DFT results

We ran harmonic transition-state theory on rev-vdW-DF2 on SiH2F* → SiH2* + F* on the Si-terminated (10-11) surface of hexagonal MoSi2 (remark: this method missed its lab check on barriers; the surface itself rearranges; a pose with a barely broken bond is lower; further bonds break past the saddle) and found that its log10(k_f/s⁻¹) at 200 °C is 11.9, its log10(k_f/s⁻¹) at 300 °C is 12.0 and its log10(k_f/s⁻¹) at 400 °C is 12.1.

When the bond scission of adsorbed CH3NC(CH3)NC that gives CH2NC(CH3)NC* and H* on ruthenium (10-15) is calculated with harmonic transition-state theory on RPBE//rev-vdW-DF2, the log10(k_f/s⁻¹) at 200 °C is 6.3, the log10(k_f/s⁻¹) at 300 °C is 7.3, the log10(k_f/s⁻¹) at 400 °C is 8.1 and the log10 of the site-normalized backward rate constant in s⁻¹ at unit coverages, 300 °C is 5.2.

We ran harmonic transition-state theory on optB88-vdW//rev-vdW-DF2 on the elementary step CH3NH2(ad) → CH3(ad) + NH2(ad) on HfSi(210) terminated by Si atoms (axis order b < c < a) (remark: the same calculation in rev-vdW-DF2 missed its lab check on barriers) and found that its log10(k_f/s⁻¹) at 200 °C is -8.6, its log10(k_f/s⁻¹) at 300 °C is -4.9, its log10(k_f/s⁻¹) at 400 °C is -2.3, its log10 of the site-normalized backward rate constant in s⁻¹ at unit coverages, 300 °C is -3.9 and its log10 of the reactive uptake coefficient per gas-surface collision at T = 300 °C is -8.6.

When CH3CH(CH3)NC(CH3)NC(CH2)CH3* → CH3CH(CH3)NC(CH3)NC(CH)CH3* + H* on Al/Ni-terminated NiAl(110) is calculated with harmonic transition-state theory on rev-vdW-DF2 (remark: this method missed its lab check on barriers), the log10(k_f/s⁻¹) at 200 °C is 6.9, the log10(k_f/s⁻¹) at 300 °C is 8.1, the log10(k_f/s⁻¹) at 400 °C is 9.0 and the log10 of the site-normalized backward rate constant in s⁻¹ at unit coverages, 300 °C is 5.8.

When the reaction Me-amd* + HI* → HMe-amd* + I* on Rh(111) (HMe-amd: N,N'-dimethylacetamidine, Me-amd: N,N'-dimethylacetamidinate) is calculated with harmonic transition-state theory on rev-vdW-DF2 (remark: this method missed its lab check on barriers), the log10 of the site-normalized forward rate constant in s⁻¹ at unit coverages, 200 °C is 9.8, the log10 of the site-normalized forward rate constant in s⁻¹ at unit coverages, 300 °C is 10.1, the log10 of the site-normalized forward rate constant in s⁻¹ at unit coverages, 400 °C is 10.3 and the log10 of the site-normalized backward rate constant in s⁻¹ at unit coverages, 300 °C is -3.1.

We ran harmonic transition-state theory on r2SCAN+rVV10//rev-vdW-DF2 on the reaction MoO2(CH3)I* + H* → MoO2I* + CH4* on the Mo(321) surface (remark: the same calculation in rev-vdW-DF2 missed its lab check on barriers; only an estimate, as no saddle converged) and found that its log10 of the site-normalized forward rate constant in s⁻¹ at unit coverages, 200 °C is -2.1, its log10 of the site-normalized forward rate constant in s⁻¹ at unit coverages, 300 °C is 0.6, its log10 of the site-normalized forward rate constant in s⁻¹ at unit coverages, 400 °C is 2.6 and its log10 of the site-normalized backward rate constant in s⁻¹ at unit coverages, 300 °C is 5.9.

When CH3NC(CH3)NCH2* → CH3CNCH3* + CH2N* on Al-terminated θ-CuAl2(001) is calculated with harmonic transition-state theory on r2SCAN+rVV10//rev-vdW-DF2 (remark: the same calculation in rev-vdW-DF2 missed its lab check on barriers), the log10(k_f/s⁻¹) at 200 °C is 1.5, the log10(k_f/s⁻¹) at 300 °C is 3.4, the log10(k_f/s⁻¹) at 400 °C is 4.7, the log10 of the site-normalized backward rate constant in s⁻¹ at unit coverages, 300 °C is 3.5 and the log10 of the reactive uptake coefficient per gas-surface collision at T = 300 °C is 0.0.

We ran harmonic transition-state theory on rev-vdW-DF2 on the reaction CH2CHC* → CHCHC* + H* on Ru/Si-terminated CsCl-type RuSi(110) (remark: this method missed its lab check on barriers) and found that its log10(k_f/s⁻¹) at 200 °C is -0.4, its log10(k_f/s⁻¹) at 300 °C is 2.0, its log10(k_f/s⁻¹) at 400 °C is 3.6 and its log10 of the site-normalized backward rate constant in s⁻¹ at unit coverages, 300 °C is 3.8.

We ran harmonic transition-state theory on RPBE//rev-vdW-DF2 on the reaction Ir(MeCp)(chd)* + O* → Ir(cyclo[CH2CHCHCHCHCH])(MeCp)* + OH* on Ir(111) (chd: 1,3-cyclohexadiene) and found that its log10 of the site-normalized forward rate constant in s⁻¹ at unit coverages, 200 °C is 5.8, its log10 of the site-normalized forward rate constant in s⁻¹ at unit coverages, 300 °C is 7.2, its log10 of the site-normalized forward rate constant in s⁻¹ at unit coverages, 400 °C is 8.3 and its log10 of the site-normalized backward rate constant in s⁻¹ at unit coverages, 300 °C is 0.0.

When the C–H activation step C5H6(a) → C5H5(a) + H(a) on the Si-terminated (111) facet of CoSi2 is calculated with harmonic transition-state theory on r2SCAN+rVV10//rev-vdW-DF2 (remark: the same calculation in rev-vdW-DF2 missed its lab check on barriers), the log10(k_f/s⁻¹) at 200 °C is 4.0, the log10(k_f/s⁻¹) at 300 °C is 5.9, the log10(k_f/s⁻¹) at 400 °C is 7.3, the log10 of the site-normalized backward rate constant in s⁻¹ at unit coverages, 300 °C is 4.1 and the log10 of the reactive uptake coefficient per gas-surface collision at T = 300 °C is -1.0.

When the AlI3* + CoCl2* → AlClI3* + CoCl* step on the (110) surface of CoAl with mixed Al/Co termination is calculated with harmonic transition-state theory on optB88-vdW//rev-vdW-DF2 (remark: the same calculation in rev-vdW-DF2 missed its lab check on barriers; an adsorbate has partly split; close to its periodic image, so may depend on the cell's size; only an estimate, as no saddle converged), the log10 of the site-normalized forward rate constant in s⁻¹ at unit coverages, 200 °C is 8.6, the log10 of the site-normalized forward rate constant in s⁻¹ at unit coverages, 300 °C is 9.5 and the log10 of the site-normalized forward rate constant in s⁻¹ at unit coverages, 400 °C is 10.1.

When SiF2I2* → SiF2I* + I* on the Si-terminated NiSi2(111) surface is calculated with harmonic transition-state theory on r2SCAN+rVV10//rev-vdW-DF2 (remark: the same calculation in rev-vdW-DF2 missed its lab check on barriers), the log10(k_f/s⁻¹) at 200 °C is 9.2, the log10(k_f/s⁻¹) at 300 °C is 9.8, the log10(k_f/s⁻¹) at 400 °C is 10.2, the log10 of the site-normalized backward rate constant in s⁻¹ at unit coverages, 300 °C is -1.0 and the log10 of the reactive uptake coefficient per gas-surface collision at T = 300 °C is -3.3.

When SiN(CH3)2* → N(CH3)2* + Si* on the (10-12) face of NbSi2 terminated by Si is calculated with harmonic transition-state theory on RPBE//rev-vdW-DF2 (remark: a lower path, on which other bonds change too, may exist), the log10(k_f/s⁻¹) at 200 °C is 0.0, the log10(k_f/s⁻¹) at 300 °C is 2.1, the log10(k_f/s⁻¹) at 400 °C is 3.6 and the log10 of the site-normalized backward rate constant in s⁻¹ at unit coverages, 300 °C is 5.9.

When the reaction PH2* → PH* + H* on Si-terminated Mo3Si(110) is calculated with harmonic transition-state theory on optB88-vdW//rev-vdW-DF2 (remark: the same calculation in rev-vdW-DF2 missed its lab check on barriers), the log10(k_f/s⁻¹) at 200 °C is 10.3, the log10(k_f/s⁻¹) at 300 °C is 10.8, the log10(k_f/s⁻¹) at 400 °C is 11.1 and the log10 of the site-normalized backward rate constant in s⁻¹ at unit coverages, 300 °C is 8.1.

When Ti(NH)F3* → TiNF3* + H* on N/Ti-terminated TiN(100) is calculated with harmonic transition-state theory on RPBE//rev-vdW-DF2, the log10(k_f/s⁻¹) at 200 °C is -2.8, the log10(k_f/s⁻¹) at 300 °C is -0.1, the log10(k_f/s⁻¹) at 400 °C is 1.8 and the log10 of the site-normalized backward rate constant in s⁻¹ at unit coverages, 300 °C is 7.0.

We ran harmonic transition-state theory on RPBE//rev-vdW-DF2 on the splitting of surface-bound Mo(NH2)Cl5 into surface-bound Mo(NH)Cl5 and one hydrogen adatom on the (001) face of beta-Mo2N terminated by molybdenum and nitrogen and found that its log10(k_f/s⁻¹) at 200 °C is -1.3, its log10(k_f/s⁻¹) at 300 °C is 1.3, its log10(k_f/s⁻¹) at 400 °C is 3.2 and its log10 of the site-normalized backward rate constant in s⁻¹ at unit coverages, 300 °C is 2.0.